Simulation summary

Compound  System  Theory  Remark  Result
an isolated pair of neutral Be and Au atoms  lowest electronic state found, relative to the separate atoms  scalar-relativistic PBE0  not checked against measurements  interatomic potential at 0.45 Å 701.8 eV; interatomic potential at 0.5 Å 515.3 eV; interatomic potential at 0.6 Å 294.5 eV; interatomic potential at 0.7 Å 176.9 eV; interatomic potential at 0.8 Å 108.6 eV; interatomic potential at 0.9 Å 66.20 eV
an isolated pair of neutral B and Hg atoms  lowest electronic state found, relative to the separate atoms  scalar-relativistic CCSD(T)  not checked against measurements  interatomic potential at 0.2 Å 6350.2 eV; interatomic potential at 0.25 Å 3927.7 eV; interatomic potential at 0.3 Å 2589.2 eV; interatomic potential at 0.35 Å 1761.3 eV; interatomic potential at 0.4 Å 1232.2 eV; interatomic potential at 0.45 Å 888.2 eV
isolated neutral Cs–Ir atom pair  ΔE = E_pair − ΣE_atom, lowest electronic state identified  scalar-relativistic Hartree-Fock  not checked against measurements; lacks spin-orbit coupling, which matters here  interatomic potential at 1.2 Å 141.4 eV; interatomic potential at 1.3 Å 90.94 eV; interatomic potential at 1.4 Å 58.82 eV; interatomic potential at 1.5 Å 38.15 eV; interatomic potential at 1.6 Å 24.74 eV; interatomic potential at 1.8 Å 10.50 eV
isolated neutral Si–Nb atom pair  ΔE = E_pair − ΣE_atom, lowest electronic state identified  scalar-relativistic Hartree-Fock  not checked against measurements  interatomic potential at 0.2 Å 10572.6 eV; interatomic potential at 0.25 Å 6484.3 eV; interatomic potential at 0.3 Å 4231.1 eV; interatomic potential at 0.35 Å 2922.0 eV; interatomic potential at 0.4 Å 2109.9 eV; interatomic potential at 0.45 Å 1544.1 eV
isolated neutral Li–Zr atom pair  ΔE = E_pair − ΣE_atom, lowest electronic state identified  scalar-relativistic PBE0  not checked against measurements  interatomic potential at 0.8 Å 70.21 eV; interatomic potential at 0.9 Å 45.91 eV; interatomic potential at 1 Å 29.99 eV; interatomic potential at 1.1 Å 19.53 eV; interatomic potential at 1.2 Å 12.75 eV; interatomic potential at 1.3 Å 8.410 eV
isolated neutral H–B atom pair  ΔE = E_pair − ΣE_atom, lowest electronic state identified  scalar-relativistic ωB97M-V  not checked against measurements  interatomic potential at 0.6 Å 10.82 eV; interatomic potential at 0.7 Å 4.212 eV; interatomic potential at 0.8 Å 0.394 eV; interatomic potential at 0.9 Å -1.770 eV; interatomic potential at 1 Å -2.938 eV
an isolated pair of neutral O and Cl atoms  lowest electronic state found, relative to the separate atoms  scalar-relativistic ωB97M-V  not checked against measurements  interatomic potential at 0.1 Å 10139.8 eV; interatomic potential at 0.125 Å 7123.6 eV; interatomic potential at 0.15 Å 5267.3 eV; interatomic potential at 0.2 Å 3142.7 eV; interatomic potential at 0.25 Å 1991.2 eV; interatomic potential at 0.3 Å 1317.2 eV
an isolated pair of neutral S and Nb atoms  lowest electronic state found, relative to the separate atoms  scalar-relativistic ωB97M-V  not checked against measurements  interatomic potential at 1.8 Å -3.029 eV; interatomic potential at 2 Å -5.012 eV
isolated neutral Kr–W atom pair  ΔE = E_pair − ΣE_atom, lowest electronic state identified  scalar-relativistic r2SCAN  not checked against measurements; lacks spin-orbit coupling, which matters here  interatomic potential at 1.1 Å 144.1 eV; interatomic potential at 1.2 Å 94.87 eV; interatomic potential at 1.3 Å 63.72 eV; interatomic potential at 1.4 Å 42.96 eV; interatomic potential at 1.5 Å 28.84 eV; interatomic potential at 1.6 Å 19.41 eV
isolated neutral Y–Cs atom pair  ΔE = E_pair − ΣE_atom, lowest electronic state identified  scalar-relativistic CCSD(T)  not checked against measurements  interatomic potential at 0.8 Å 637.7 eV; interatomic potential at 0.9 Å 413.9 eV; interatomic potential at 1 Å 281.4 eV; interatomic potential at 1.1 Å 195.4 eV; interatomic potential at 1.2 Å 137.1 eV; interatomic potential at 1.3 Å 97.85 eV
an isolated pair of neutral Mo and Ta atoms  lowest electronic state found, relative to the separate atoms  scalar-relativistic Hartree-Fock  not checked against measurements  interatomic potential at 0.35 Å 10268.7 eV; interatomic potential at 0.4 Å 7036.6 eV; interatomic potential at 0.45 Å 4926.8 eV; interatomic potential at 0.5 Å 3462.5 eV; interatomic potential at 0.6 Å 1821.5 eV; interatomic potential at 0.7 Å 1036.4 eV
isolated neutral Ca–Tl atom pair  ΔE = E_pair − ΣE_atom, lowest electronic state identified  scalar-relativistic MP2  not checked against measurements  interatomic potential at 0.9 Å 280.6 eV
isolated neutral In–Re atom pair  ΔE = E_pair − ΣE_atom, lowest electronic state identified  scalar-relativistic LDA  not checked against measurements  interatomic potential at 0.4 Å 8109.4 eV; interatomic potential at 0.45 Å 5600.2 eV; interatomic potential at 0.5 Å 3983.4 eV; interatomic potential at 0.6 Å 2168.5 eV; interatomic potential at 0.7 Å 1240.0 eV; interatomic potential at 0.8 Å 725.3 eV
an isolated pair of neutral Cd and Hg atoms  lowest electronic state found, relative to the separate atoms  scalar-relativistic CCSD(T)  not checked against measurements  interatomic potential at 1.5 Å 41.63 eV; interatomic potential at 1.6 Å 27.51 eV; interatomic potential at 1.8 Å 12.10 eV; interatomic potential at 2 Å 5.373 eV; interatomic potential at 2.2 Å 2.406 eV; interatomic potential at 2.4 Å 1.084 eV
isolated neutral Ge–Bi atom pair  ΔE = E_pair − ΣE_atom, lowest electronic state identified  scalar-relativistic PBE0  not checked against measurements; lacks spin-orbit coupling, which matters here  interatomic potential at 1.8 Å 4.426 eV; interatomic potential at 2 Å -0.031 eV; interatomic potential at 2.2 Å -1.734 eV
isolated neutral Br–Zr atom pair  ΔE = E_pair − ΣE_atom, lowest electronic state identified  scalar-relativistic MP2  not checked against measurements  interatomic potential at 1.5 Å 21.51 eV; interatomic potential at 1.6 Å 12.67 eV; interatomic potential at 1.8 Å 2.679 eV